| Crystal | Space group | System | Method | Electron affinity (EA) [eV] |
|---|---|---|---|---|
| orthorhombic Sc2SeS2 | Immm | (010)-oriented surface, Sc2SeS2-terminated, with Sc2SeS2 beneath, from the bulk band edges | HSE | 4.10 |
| orthorhombic SrBaSi | Pnma | (101)-oriented surface, Ba-terminated, with Si beneath, from the bulk band edges | r²SCAN | 2.07 |